CCSD(T)//ωB97X-D3(BJ) run on gas-phase DEA reaction TaO2Cl + e⁻ → TaOCl⁻ + O (remark: not checked against measurements) finished: 0 K thermochemical limit for the reaction = 5.05 eV
r2SCAN-D4//ωB97X-D3(BJ) run on NH3⁺ + NbCl5 + 2e⁻ fragmentation channel of gas-phase NbCl5(NH3) under electron impact (remark: not checked against measurements) finished: 0 K thermochemical limit for the reaction = 10.98 eV
B2GP-PLYP-D3(BJ)//ωB97X-D3(BJ) run on gas-phase ion-pair formation e⁻ + InH3(NMe3) → InH3⁻ + NMe3⁺ + e⁻ (remark: not checked against measurements) finished: 0 K thermochemical limit for the reaction = 8.22 eV
PBE0-D3(BJ)//ωB97X-D3(BJ) run on gas-phase DEA channel Pb(OH) + e⁻ → Pb⁻ + OH (remark: not checked against measurements) finished: 0 K thermochemical limit for the reaction = 2.22 eV
B2GP-PLYP-D3(BJ)//ωB97X-D3(BJ) run on gas-phase ion-pair formation e⁻ + ZnMe(OSiH3) → Zn(OSiH3)⁻ + CH3⁺ + e⁻ (remark: not checked against measurements) finished: 0 K thermochemical limit for the reaction = 10.95 eV
r2SCAN-D4//ωB97X-D3(BJ) run on gas-phase dissociative ionization e⁻ + AlMe3(PH3) → AlMe3 + PH3⁺ + 2 e⁻ (remark: not checked against measurements) finished: 0 K thermochemical limit for the reaction = 10.12 eV
r2SCAN-D4//ωB97X-D3(BJ) run on gas-phase ion-pair formation e⁻ + IrCp(CO)(SMe2) → IrCp(CO)⁻ + Me2S⁺ + e⁻ (remark: not checked against measurements) finished: 0 K thermochemical limit for the reaction = 8.92 eV
PBE0-D3(BJ)//ωB97X-D3(BJ) run on gas-phase dissociative electron attachment e⁻ + SnH(NMe2) → SnH + NMe2⁻ (remark: not checked against measurements) finished: 0 K thermochemical limit for the reaction = 2.20 eV
r2SCAN-D4//ωB97X-D3(BJ) run on gas-phase dissociative ionization e⁻ + ZrCl4(PMe3) → ZrCl4⁺ + PMe3 + 2 e⁻ (remark: not checked against measurements) finished: 0 K thermochemical limit for the reaction = 12.08 eV
B2GP-PLYP-D3(BJ)//ωB97X-D3(BJ) run on gas-phase ion-pair formation e⁻ + ZnMe(iPr) → Zn(iPr)⁺ + CH3⁻ + e⁻ (remark: not checked against measurements) finished: 0 K thermochemical limit for the reaction = 9.66 eV
CCSD(T)//ωB97X-D3(BJ) run on dipolar dissociation (DD) channel e⁻ + SiClBr2I → I⁻ + [SiClBr2]⁺ + e⁻ (gas phase) (remark: not checked against measurements) finished: 0 K thermochemical limit for the reaction = 7.68 eV
PBE0-D3(BJ)//ωB97X-D3(BJ) run on gas-phase dissociative electron attachment e⁻ + HfMeF → HfF + CH3⁻ (remark: not checked against measurements; the spin-orbit correction may lower a closed shell slightly too much) finished: 0 K thermochemical limit for the reaction = 2.96 eV
B2GP-PLYP-D3(BJ)//ωB97X-D3(BJ) run on gas-phase ion-pair formation e⁻ + SiH3(dmp) → SiH2(dmp)⁺ + H⁻ + e⁻, dmp: 3-dimethylaminopropyl (remark: not checked against measurements) finished: 0 K thermochemical limit for the reaction = 7.34 eV
B2GP-PLYP-D3(BJ)//ωB97X-D3(BJ) run on gas-phase dissociative electron attachment e⁻ + NiH(dmap) → NiH + dmap⁻, dmap: 1-dimethylamino-2-propoxo (remark: not checked against measurements; spin-contaminated) finished: 0 K thermochemical limit for the reaction = 2.34 eV
r2SCAN-D4//ωB97X-D3(BJ) run on the gas-phase ion-pair formation e⁻ + ZnMe(OtBu) → ZnMe⁻ + OtBu⁺ (rearranged) + e⁻ (remark: not checked against measurements) finished: 0 K thermochemical limit for the reaction = 8.88 eV
B2GP-PLYP-D3(BJ)//ωB97X-D3(BJ) run on gas-phase dissociative electron attachment e⁻ + SiMe(NH2)3 → SiMe(NH2)2⁻ + NH2 (remark: not checked against measurements) finished: 0 K thermochemical limit for the reaction = 4.04 eV
r2SCAN-D4//ωB97X-D3(BJ) run on dipolar dissociation (DD) channel e⁻ + CrS2 → S⁻ + [CrS]⁺ + e⁻ (gas phase) (remark: not checked against measurements) finished: 0 K thermochemical limit for the reaction = 9.36 eV
CCSD(T)//ωB97X-D3(BJ) run on gas-phase DEA reaction ScFCl2 + e⁻ → ScCl2⁻ + F (remark: not checked against measurements; spin-contaminated) finished: 0 K thermochemical limit for the reaction = 5.32 eV
ωB97M-V//ωB97X-D3(BJ) run on gas-phase DI channel e⁻ + AlClI → 2e⁻ + AlCl⁺ + I (remark: not checked against measurements) finished: 0 K thermochemical limit for the reaction = 10.62 eV
CCSD(T)//ωB97X-D3(BJ) run on gas-phase dissociative ionization e⁻ + SnMe(OH)3 → SnMe(OH)2⁺ + OH + 2 e⁻ (remark: not checked against measurements) finished: 0 K thermochemical limit for the reaction = 11.24 eV
r2SCAN-D4//ωB97X-D3(BJ) run on the gas-phase dissociative electron attachment e⁻ + SnMe2(iPr) → SnMe2 + iPr⁻ (remark: not checked against measurements) finished: 0 K thermochemical limit for the reaction = 1.67 eV
ωB97M-V//ωB97X-D3(BJ) run on gas-phase dissociative ionization e⁻ + CH2=CMeCOOMe → CH3OCO + CH3CCH2⁺ + 2 e⁻, parent molecule: methyl methacrylate finished: 0 K thermochemical limit for the reaction = 11.72 eV
PBE0-D3(BJ)//ωB97X-D3(BJ) run on gas-phase dissociative ionization e⁻ + Ru(MeCp)2 → Ru(MeCp)⁺ + MeCp + 2 e⁻ (remark: not checked against measurements) finished: 0 K thermochemical limit for the reaction = 11.36 eV
ωB97M-V//ωB97X-D3(BJ) run on gas-phase DI channel e⁻ + Ni(O)H → 2e⁻ + NiH⁺ + O (remark: not checked against measurements; a ground state's spin is unsure) finished: 0 K thermochemical limit for the reaction = 11.43 eV
ωB97M-V//ωB97X-D3(BJ) run on dipolar dissociation (DD) channel e⁻ + MnOCl → O⁻ + [MnCl]⁺ + e⁻ (gas phase) (remark: not checked against measurements; spin-contaminated) finished: 0 K thermochemical limit for the reaction = 10.33 eV
PBE0-D3(BJ)//ωB97X-D3(BJ) run on the gas-phase dissociative ionization e⁻ + EtCHO → CH2CH2CHO + H⁺ + 2 e⁻, parent molecule: propanal finished: 0 K thermochemical limit for the reaction = 17.79 eV
ωB97M-V//ωB97X-D3(BJ) run on gas-phase dissociative electron attachment e⁻ + Sn(NEtMe)2 → Sn(NEtMe) + NEtMe⁻ (remark: not checked against measurements) finished: 0 K thermochemical limit for the reaction = 1.97 eV
r2SCAN-D4//ωB97X-D3(BJ) run on dissociative electron attachment to gas-phase CoI3 yielding I⁻ and CoI2 (remark: not checked against measurements) finished: 0 K thermochemical limit for the reaction = -1.42 eV
ωB97M-V//ωB97X-D3(BJ) run on dipolar dissociation (DD) channel e⁻ + TaCl3(NH2) → Cl⁻ + [TaCl2(NH2)]⁺ + e⁻ (gas phase) (remark: not checked against measurements) finished: 0 K thermochemical limit for the reaction = 7.83 eV
ωB97M-V//ωB97X-D3(BJ) run on dissociative electron capture by SnO(OH)2 in the gas phase giving SnO(OH) + OH⁻ (remark: not checked against measurements) finished: 0 K thermochemical limit for the reaction = 1.13 eV
B2GP-PLYP-D3(BJ)//ωB97X-D3(BJ) run on dissociative ionization of gaseous GeI2 into GeI + I⁺ + 2 e⁻ by electron impact (remark: not checked against measurements) finished: 0 K thermochemical limit for the reaction = 12.98 eV
ωB97M-V//ωB97X-D3(BJ) run on the gas-phase dissociative electron attachment e⁻ + SnH3Me → SnH3⁻ + CH3 (remark: not checked against measurements) finished: 0 K thermochemical limit for the reaction = 1.06 eV